Mo2N (dimolybdenum nitride) in R-3m, (11-20) surface plane, 5.8-Å-thick slab by DFT (PBE) → surface energy 2.56 J/m2
tungsten molybdenum carbide (WMoC) in P2_1/c, (001) surface plane, 9.1-Å-thick slab by DFT-LDA (remark: doubtful: it includes the strain energy of another functional's geometry) → surface energy 3.74 J/m2
niobium carbide (Nb4C3) in R-3m, (11-20) surface plane, 6.2-Å-thick slab by DFT (PBEsol) → surface energy 3.47 J/m2
lanthanum nickel tin oxide (La2NiSnO6) in P2_1/c, (010) surface plane, 8.7-Å-thick slab by CHGNet 0.3.0 (machine-learned potential) → surface energy 0.79 J/m2
Co-Ni-Cu compound Co2NiCu2 in Immm, (001) surface plane, 6.2-Å-thick slab by MACE-MPA-0 (machine-learned potential) → surface energy 2.77 J/m2
NbAs2 (niobium diarsenide) in C2/m, (100) surface plane, 4.1-Å-thick slab by AM05 (remark: doubtful: it includes the strain energy of another functional's geometry) → surface energy 1.20 J/m2
barium strontium silicide (Ba2SrSi6) in P-3m1, (11-20) surface plane, 4.0-Å-thick slab by DFT (PBEsol) → surface energy 0.75 J/m2
Al6 As3 P2 Sb1 (010) in Cm, 18.2-Å-thick slab by r2SCAN meta-GGA → surface energy 0.78 J/m2
HfZrN2 in P4/mmm, (110) surface, 6.9 Å film by LDA (VWN) (remark: doubtful: it includes the strain energy of another functional's geometry) → surface energy 1.87 J/m2
Bi1 Cu1 O1 Se1 (100) in P4/nmm, 7.7-Å-thick slab by WC (remark: doubtful: it includes the strain energy of another functional's geometry) → surface energy 0.52 J/m2
vanadium platinum silicide (VPtSi) in F-43m, (110) surface plane, 6.2-Å-thick slab by SevenNet-l3i5 (machine-learned potential) → surface energy 1.40 J/m2
Br2 Na4 O1 (001) in I4/mmm, 7.3-Å-thick slab by DFT (PBE) → surface energy 0.18 J/m2
ordered Cd0.5Zn0.5Te (11-20) in P3m1, 4.5-Å-thick slab by PET-OMAD-S+D3(BJ) (machine-learned potential) → surface energy 0.44 J/m2
C40 chromium disilicide (0001), 6.4-Å-thick slab by r2SCAN meta-GGA (remark: doubtful: it includes the strain energy of another functional's geometry) → surface energy 2.02 J/m2
ordered In0.75Ga0.25Te (010) in P-1, 7.0-Å-thick slab by rev-vdW-DF2 (remark: doubtful: it includes the strain energy of another functional's geometry) → surface energy 0.50 J/m2
ordered InP0.5Sb0.5 (11-20) in P3m1, 4.4-Å-thick slab by DFT (PBE) (remark: doubtful: it includes the strain energy of another functional's geometry) → surface energy 0.31 J/m2
Ga1 In2 Se1 Te2 (11-20) in P3m1, 6.3-Å-thick slab by PET-OMAD-S (machine-learned potential) → surface energy 0.36 J/m2
ordered Sn0.5Si0.5O2 (010) in Cmmm, 12.9-Å-thick slab by DFT (PBEsol) → surface energy 1.24 J/m2
ordered GeS0.2Te0.8 (010) in Cm, 6.1-Å-thick slab by DFT-LDA → surface energy 0.53 J/m2
α-cristobalite SiO2 in P43212, (001) surface, 5.3 Å film by DFT (PBEsol) → surface energy 2.09 J/m2; vs lab value: SiO2 (phase not stated): mean surface energy = 0.3 J/m²
Li-Be-Ir-Cu compound LiBeIrCu in F-43m, (110) surface plane, 5.9-Å-thick slab by DFT (PBE) (remark: doubtful: it includes the strain energy of another functional's geometry) → surface energy 1.48 J/m2
As1 Cd2 Cl1 (11-20) in P3m1, 8.9-Å-thick slab by MACE-MPA-0 (machine-learned potential) → surface energy 0.05 J/m2
Ti3Ta3Ru4Cu2 in P-3m1, (10-10) surface, 7.6 Å film by DFT (PBE) → surface energy 2.33 J/m2
scandium indium aluminum nitride (ScInAlN3) in P3m1, (11-20) surface plane, 6.3-Å-thick slab by PET-OMAD-S (machine-learned potential) → surface energy 2.07 J/m2
tetragonal silver indium selenide (110), 10.9-Å-thick slab by DFT (PBE) → surface energy 0.27 J/m2
FeSb2 (iron diantimonide) in Pnnm, (010) surface plane, 12.9-Å-thick slab by DFT (PBE) (remark: doubtful: it includes the strain energy of another functional's geometry) → surface energy 1.03 J/m2
Au-Cu compound Au4Cu in C2/m, (001) surface plane, 11.7-Å-thick slab by DFT (PBEsol) (remark: doubtful: it includes the strain energy of another functional's geometry) → surface energy 1.12 J/m2; vs lab value: Cu0.2Au0.8 (alloy): mean surface energy = 1.14 J/m² (1123 K)
galena (lead sulfide), (001) surface plane, 8.9-Å-thick slab by r2SCAN meta-GGA (remark: doubtful: it includes the strain energy of another functional's geometry) → surface energy 0.31 J/m2
Mn-Fe-Co compound MnFeCo in I4mm, (100) surface plane, 4.2-Å-thick slab by r2SCAN meta-GGA (remark: doubtful: it includes the strain energy of another functional's geometry) → surface energy 2.25 J/m2
Mo-Rh compound MoRh in P-6m2, (11-20) surface plane, 6.9-Å-thick slab by DFT (PBE) (remark: doubtful: it includes the strain energy of another functional's geometry) → surface energy 2.74 J/m2
Ti-V-Mn-Fe compound TiVMnFe in P4mm, (110) surface plane, 6.1-Å-thick slab by DFT (PBEsol) (remark: doubtful) → surface energy 3.13 J/m2
GeNiSi in F-43m, (110) surface, 9.8 Å film by DFT (PBEsol) → surface energy 1.14 J/m2